With WC, we obtain for Cd1 S2 Zn1(11-20) (space group R3m) (d_slab = 6.0 Å) a conduction band minimum below the vacuum level of 3.6 eV.
With DFT (LDA), we obtain for Ga1 In1 S1 Te1(100) (space group Pmn2_1) (d_slab = 6.1 Å) a conduction band minimum below the vacuum level of 4.9 eV.